First-principles data

r2SCAN run on amorphous Ga-Zn oxide (Ga:Zn = 1:5), O atom (bonded to 4 Zn; 3.12 Å from the defect) at interstitial H (charge +1; as a hydroxyl; nearest metals Zn at 2.4 Å, Zn at 2.5 Å, Zn at 2.5 Å, Zn at 2.6 Å and Zn at 2.6 Å) (remark: not checked against measurements; a learned potential made the glass; without the cell's charged background, about 0.2 eV higher per unit of positive charge; with the core hole its sign may differ) finished: initial-state oxygen 1s core-electron binding energy minus its mean value in the film without defects = 0.15 eV, O 1s binding energy shift in the initial-state approximation, relative to the same atom without the defect = 0.13 eV
r2SCAN run on amorphous InGaZnO4 (a-InGaZnO4), O atom (bonded to 4 In; 3.58 Å from the defect) at an O vacancy (charge 0; the missing O was bonded to 1 In, 1 Ga and 1 Zn; nearest metals In at 1.8 Å, Zn at 1.9 Å, Ga at 2.3 Å, In at 2.9 Å and In at 3.5 Å) (remark: not checked against measurements; a learned potential made the glass; with the core hole its sign may differ) finished: initial-state oxygen 1s core-electron binding energy minus its mean value in the film without defects = 0.42 eV, O 1s binding energy shift in the initial-state approximation, relative to the same atom without the defect = 0.01 eV
r2SCAN run on a-In–Ga–Zn–O with cation ratio In:Ga:Zn = 2:2:1, O atom (bonded to 3 Ga; 2.56 Å from the defect) at interstitial H (charge -1; as H on metal; nearest metals Zn at 1.7 Å, Ga at 1.7 Å, Ga at 3.1 Å, Ga at 3.4 Å and Zn at 3.5 Å) (remark: not checked against measurements; a learned potential made the glass; usually not the lowest form at this charge; without the cell's charged background, about 0.2 eV higher per unit of positive charge; with the core hole its sign may differ) finished: initial-state oxygen 1s core-electron binding energy minus its mean value in the film without defects = 0.29 eV, O 1s binding energy shift in the initial-state approximation, relative to the same atom without the defect = -0.02 eV
r2SCAN run on amorphous Ga2O3 (a-Ga2O3), O atom (bonded to 3 Ga; 3.73 Å from the defect) at interstitial H (charge -1; as H on metal; nearest metals Ga at 1.6 Å, Ga at 1.9 Å, Ga at 2.8 Å, Ga at 2.9 Å and Ga at 2.9 Å) (remark: not checked against measurements; a learned potential made the glass; usually not the lowest form at this charge; without the cell's charged background, about 0.2 eV higher per unit of positive charge; with the core hole its sign may differ) finished: initial-state oxygen 1s core-electron binding energy minus its mean value in the film without defects = -0.16 eV, O 1s binding energy shift in the initial-state approximation, relative to the same atom without the defect = 0.05 eV
r2SCAN run on amorphous In-Ga-Zn oxide (In:Ga:Zn = 1:2:1), O atom (bonded to 1 In, 2 Ga and 1 Zn; 2.41 Å from the defect) at interstitial H (charge -1; as H on metal; nearest metals Ga at 1.7 Å, In at 2.1 Å, In at 2.4 Å, Zn at 2.8 Å and In at 3.0 Å) (remark: not checked against measurements; a learned potential made the glass; usually not the lowest form at this charge; includes a lasting rearrangement of the glass; without the cell's charged background, about 0.2 eV higher per unit of positive charge; with the core hole its sign may differ) finished: initial-state oxygen 1s core-electron binding energy minus its mean value in the film without defects = 0.15 eV, O 1s binding energy shift in the initial-state approximation, relative to the same atom without the defect = -0.01 eV
r2SCAN run on a-In–Ga–Zn–O with cation ratio In:Ga:Zn = 10:1:1, O atom (bonded to 4 In; 3.24 Å from the defect) at an O vacancy holding one H (charge -1; as H on metal; the missing O was bonded to 3 In; nearest metals In at 2.1 Å, In at 2.2 Å, In at 2.3 Å, In at 2.6 Å and In at 3.6 Å) (remark: not checked against measurements; a learned potential made the glass; it may ionize in a larger cell; metals trap two of the electrons, and in HSE06 such forms are almost never as stable as charge +1; without the cell's charged background, about 0.2 eV higher per unit of positive charge; with the core hole its sign may differ) finished: initial-state oxygen 1s core-electron binding energy minus its mean value in the film without defects = -0.26 eV, O 1s binding energy shift in the initial-state approximation, relative to the same atom without the defect = 0.07 eV
r2SCAN run on amorphous In-Ga oxide (In:Ga = 1:5), O atom (bonded to 3 Ga; 3.08 Å from the defect) at an O vacancy (charge +2; the missing O was bonded to 3 Ga; nearest metals Ga at 2.1 Å, Ga at 2.6 Å, Ga at 2.7 Å, Ga at 3.1 Å and Ga at 3.4 Å) (remark: not checked against measurements; a learned potential made the glass; includes a lasting rearrangement of the glass; without the cell's charged background, about 0.2 eV higher per unit of positive charge; with the core hole its sign may differ) finished: initial-state oxygen 1s core-electron binding energy minus its mean value in the film without defects = -0.15 eV, O 1s binding energy shift in the initial-state approximation, relative to the same atom without the defect = -0.14 eV
r2SCAN run on a-In–Ga–Zn–O with cation ratio In:Ga:Zn = 4:2:3, O atom (bonded to 1 In, 1 Ga and 2 Zn; 2.77 Å from the defect) at an O vacancy holding one H (charge +1; as H on metal; the missing O was bonded to 1 In, 1 Ga and 2 Zn; nearest metals Zn at 1.9 Å, Zn at 2.0 Å, Ga at 2.9 Å, Ga at 3.0 Å and In at 3.7 Å) (remark: not checked against measurements; a learned potential made the glass; includes a lasting rearrangement of the glass; without the cell's charged background, about 0.2 eV higher per unit of positive charge; with the core hole its sign may differ) finished: initial-state oxygen 1s core-electron binding energy minus its mean value in the film without defects = -0.14 eV, O 1s binding energy shift in the initial-state approximation, relative to the same atom without the defect = -0.03 eV
r2SCAN run on amorphous In-Zn oxide (In:Zn = 1:1), interstitial H (charge -1; with two electrons trapped on metals) (remark: not checked against measurements; a learned potential made the glass; without the cell's charged background, about 0.2 eV higher per unit of positive charge; with the core hole its sign may differ; most sites may ionize in a larger cell; some sites aren't minima in HSE06; most sites include a lasting rearrangement of the glass; most sites are probably less stable than at charge +1) finished: initial-state O 1s ⟨EB(with defect) − EB(without defect)⟩ over the same non-OH O atoms within 4 Å of the defect (average of 16 sites) = -0.08 eV, initial-state ΔEB(O 1s) (mean for non-hydroxyl O within 4 Å of the defect, referenced to the same atoms in the defect-free cell, lowest of 16 sites) = -0.24 eV, maximum over 16 defect sites of the mean initial-state O 1s core-level binding-energy shift of non-hydroxyl O atoms within 4 Å of the defect, relative to the same atoms without the defect = 0.12 eV
r2SCAN run on a-In–Ga–Zn–O with cation ratio In:Ga:Zn = 1:1:2, O atom (neighbours Ga at 1.84 Å (which has 4 O), Zn at 1.94 Å (4 O), Zn at 1.94 Å (4 O); 2.58 Å from the defect) at an O vacancy holding one H (charge -1; as H on metal; the missing O was bonded to 1 In and 2 Zn; nearest metals Zn at 1.9 Å, Zn at 2.3 Å, Zn at 2.9 Å, In at 2.9 Å and Zn at 3.3 Å) (remark: not checked against measurements; a learned potential made the glass; it may ionize in a larger cell; metals trap two of the electrons, and in HSE06 such forms are almost never as stable as charge +1; includes a lasting rearrangement of the glass; without the cell's charged background, about 0.2 eV higher per unit of positive charge; with the core hole its sign may differ) finished: initial-state oxygen 1s core-electron binding energy minus its mean value in the film without defects = 0.48 eV, O 1s binding energy shift in the initial-state approximation, relative to the same atom without the defect = 0.55 eV
r2SCAN run on amorphous In-Ga-O with In:Ga = 3:1, O atom (bonded to 4 In; 3.27 Å from the defect) at an O vacancy holding two H (charge +2; as one H on metal and a hydroxyl; the missing O was bonded to 3 In; nearest metals In at 1.8 Å, In at 2.2 Å, In at 2.3 Å, In at 3.7 Å and In at 3.7 Å) (remark: not checked against measurements; a learned potential made the glass; without the cell's charged background, about 0.2 eV higher per unit of positive charge; with the core hole its sign may differ) finished: initial-state oxygen 1s core-electron binding energy minus its mean value in the film without defects = 0.43 eV, O 1s binding energy shift in the initial-state approximation, relative to the same atom without the defect = 0.29 eV
r2SCAN run on amorphous In2O3 (a-In2O3), O atom (bonded to 3 In; 3.86 Å from the defect) at interstitial H (charge +1; as a hydroxyl; nearest metals In at 2.7 Å, In at 2.7 Å, In at 2.8 Å, In at 3.1 Å and In at 3.3 Å) (remark: not checked against measurements; a learned potential made the glass; includes a lasting rearrangement of the glass; without the cell's charged background, about 0.2 eV higher per unit of positive charge; with the core hole its sign may differ) finished: initial-state oxygen 1s core-electron binding energy minus its mean value in the film without defects = -0.41 eV, O 1s binding energy shift in the initial-state approximation, relative to the same atom without the defect = 0.08 eV
r2SCAN run on a-In–Ga–Zn–O with cation ratio In:Ga:Zn = 1:3:6, O atom (bonded to 4 Zn; 3.62 Å from the defect) at interstitial H (charge -1; as a hydroxyl; nearest metals Zn at 2.4 Å, Zn at 2.4 Å, Zn at 2.6 Å, Zn at 2.7 Å and In at 2.7 Å) (remark: not checked against measurements; a learned potential made the glass; it may ionize in a larger cell; metals trap two of the electrons, and in HSE06 such forms are almost never as stable as charge +1; without the cell's charged background, about 0.2 eV higher per unit of positive charge; with the core hole its sign may differ) finished: initial-state oxygen 1s core-electron binding energy minus its mean value in the film without defects = -0.06 eV, O 1s binding energy shift in the initial-state approximation, relative to the same atom without the defect = -0.02 eV
r2SCAN run on a-In–Ga–Zn–O with cation ratio In:Ga:Zn = 2:1:1, O atom (bonded to 2 In and 2 Zn; 2.88 Å from the defect) at an O vacancy (charge +2; the missing O was bonded to 2 In and 1 Zn; nearest metals In at 2.2 Å, Zn at 2.4 Å, In at 2.4 Å, In at 3.1 Å and Zn at 3.2 Å) (remark: not checked against measurements; a learned potential made the glass; without the cell's charged background, about 0.2 eV higher per unit of positive charge; with the core hole its sign may differ) finished: initial-state oxygen 1s core-electron binding energy minus its mean value in the film without defects = -0.07 eV, O 1s binding energy shift in the initial-state approximation, relative to the same atom without the defect = 0.14 eV
r2SCAN run on amorphous In-Ga oxide (In:Ga = 1:1), O atom (bonded to 2 In and 1 Ga; 3.23 Å from the defect) at interstitial H (charge +1; as a hydroxyl; nearest metals Ga at 2.4 Å, In at 2.7 Å, In at 2.8 Å, Ga at 3.1 Å and Ga at 3.3 Å) (remark: not checked against measurements; a learned potential made the glass; without the cell's charged background, about 0.2 eV higher per unit of positive charge; with the core hole its sign may differ) finished: initial-state oxygen 1s core-electron binding energy minus its mean value in the film without defects = -0.57 eV, O 1s binding energy shift in the initial-state approximation, relative to the same atom without the defect = 0.05 eV
r2SCAN run on amorphous In-Ga-Zn oxide (In:Ga:Zn = 2:3:1), O atom (bonded to 2 In and 2 Zn; 3.82 Å from the defect) at an O vacancy holding one H (charge +1; as H on metal; the missing O was bonded to 2 In, 1 Ga and 1 Zn; nearest metals Ga at 1.8 Å, In at 2.1 Å, Zn at 2.5 Å, In at 2.5 Å and In at 3.6 Å) (remark: not checked against measurements; a learned potential made the glass; without the cell's charged background, about 0.2 eV higher per unit of positive charge; with the core hole its sign may differ) finished: initial-state oxygen 1s core-electron binding energy minus its mean value in the film without defects = 0.46 eV, O 1s binding energy shift in the initial-state approximation, relative to the same atom without the defect = 0.13 eV
r2SCAN run on a-In–Ga–Zn–O with cation ratio In:Ga:Zn = 3:1:2, O atom (bonded to 2 In and 2 Zn; 3.07 Å from the defect) at an O vacancy (charge 0; the missing O was bonded to 2 In, 1 Ga and 1 Zn; nearest metals Ga at 1.5 Å, In at 1.9 Å, Zn at 2.0 Å, In at 2.6 Å and Ga at 3.0 Å) (remark: not checked against measurements; a learned potential made the glass; with the core hole its sign may differ) finished: initial-state oxygen 1s core-electron binding energy minus its mean value in the film without defects = 0.23 eV, O 1s binding energy shift in the initial-state approximation, relative to the same atom without the defect = 0.04 eV
r2SCAN run on a-In–Ga–Zn–O with cation ratio In:Ga:Zn = 1:4:1, O atom (bonded to 1 In, 2 Ga and 1 Zn; 2.69 Å from the defect) at interstitial H (charge -1; as H on metal; nearest metals Ga at 1.6 Å, Ga at 2.5 Å, In at 2.7 Å, Ga at 2.9 Å and Ga at 3.4 Å) (remark: not checked against measurements; a learned potential made the glass; usually not the lowest form at this charge; without the cell's charged background, about 0.2 eV higher per unit of positive charge; with the core hole its sign may differ) finished: initial-state oxygen 1s core-electron binding energy minus its mean value in the film without defects = 0.33 eV, O 1s binding energy shift in the initial-state approximation, relative to the same atom without the defect = 0.05 eV
r2SCAN run on amorphous In-Ga-Zn oxide (In:Ga:Zn = 1:3:2), O atom (bonded to 1 In and 2 Ga; 2.86 Å from the defect) at an O vacancy (charge +2; the missing O was bonded to 2 In, 1 Ga and 1 Zn; nearest metals Ga at 2.1 Å, In at 2.3 Å, Zn at 2.5 Å, In at 2.7 Å and Ga at 3.6 Å) (remark: not checked against measurements; a learned potential made the glass; includes a lasting rearrangement of the glass; without the cell's charged background, about 0.2 eV higher per unit of positive charge; with the core hole its sign may differ) finished: initial-state oxygen 1s core-electron binding energy minus its mean value in the film without defects = -0.14 eV, O 1s binding energy shift in the initial-state approximation, relative to the same atom without the defect = -0.31 eV
r2SCAN run on amorphous Ga-Zn-O with Ga:Zn = 1:2, O atom (bonded to 2 Ga and 1 Zn; 2.72 Å from the defect) at an O vacancy holding one H (charge +1; as H on metal; the missing O was bonded to 2 Ga and 2 Zn; nearest metals Ga at 1.7 Å, Zn at 2.5 Å, Zn at 2.7 Å, Zn at 3.4 Å and Ga at 3.6 Å) (remark: not checked against measurements; a learned potential made the glass; includes a lasting rearrangement of the glass; without the cell's charged background, about 0.2 eV higher per unit of positive charge; with the core hole its sign may differ) finished: initial-state oxygen 1s core-electron binding energy minus its mean value in the film without defects = 0.14 eV, O 1s binding energy shift in the initial-state approximation, relative to the same atom without the defect = -0.16 eV
r2SCAN run on amorphous In-Zn oxide (In:Zn = 2:1), O atom (bonded to 3 In and 1 Zn; 3.95 Å from the defect) at interstitial H (charge -1; as a hydroxyl; nearest metals In at 2.3 Å, Zn at 2.3 Å, In at 2.4 Å, In at 2.5 Å and In at 2.9 Å) (remark: not checked against measurements; a learned potential made the glass; it may ionize in a larger cell; metals trap two of the electrons, and in HSE06 such forms are almost never as stable as charge +1; includes a lasting rearrangement of the glass; without the cell's charged background, about 0.2 eV higher per unit of positive charge; with the core hole its sign may differ) finished: initial-state oxygen 1s core-electron binding energy minus its mean value in the film without defects = -0.21 eV, O 1s binding energy shift in the initial-state approximation, relative to the same atom without the defect = -0.06 eV
r2SCAN run on a-In–Ga–Zn–O with cation ratio In:Ga:Zn = 2:1:2, O atom (bonded to 1 In, 1 Ga and 2 Zn; 3.71 Å from the defect) at an O vacancy holding two H (charge +2; as one H on metal and a hydroxyl; the missing O was bonded to 2 In and 2 Zn; nearest metals In at 2.2 Å, In at 2.6 Å, Zn at 2.7 Å, Zn at 3.0 Å and In at 3.8 Å) (remark: not checked against measurements; a learned potential made the glass; the structure isn't a minimum in HSE06; without the cell's charged background, about 0.2 eV higher per unit of positive charge; with the core hole its sign may differ) finished: initial-state oxygen 1s core-electron binding energy minus its mean value in the film without defects = -0.12 eV, O 1s binding energy shift in the initial-state approximation, relative to the same atom without the defect = 0.08 eV
r2SCAN run on a-In–Ga–Zn–O with cation ratio In:Ga:Zn = 2:1:3, O atom (bonded to 2 In and 2 Zn; 2.96 Å from the defect) at an O vacancy holding two H (charge 0; as two H on metals; the missing O was bonded to 1 In, 1 Ga and 2 Zn; nearest metals Ga at 1.9 Å, Zn at 2.1 Å, Zn at 2.1 Å, In at 2.4 Å and Zn at 3.3 Å) (remark: not checked against measurements; a learned potential made the glass; with the core hole its sign may differ) finished: initial-state oxygen 1s core-electron binding energy minus its mean value in the film without defects = 0.01 eV, O 1s binding energy shift in the initial-state approximation, relative to the same atom without the defect = 0.16 eV
r2SCAN run on amorphous Ga-Zn oxide (Ga:Zn = 1:1), O atom (bonded to 3 Ga; 2.93 Å from the defect) at an O vacancy holding one H (charge +1; as H on metal; the missing O was bonded to 2 Ga and 2 Zn; nearest metals Ga at 1.8 Å, Zn at 2.0 Å, Ga at 2.5 Å, Zn at 2.7 Å and Zn at 2.9 Å) (remark: not checked against measurements; a learned potential made the glass; without the cell's charged background, about 0.2 eV higher per unit of positive charge; with the core hole its sign may differ) finished: initial-state oxygen 1s core-electron binding energy minus its mean value in the film without defects = -0.43 eV, O 1s binding energy shift in the initial-state approximation, relative to the same atom without the defect = 0.01 eV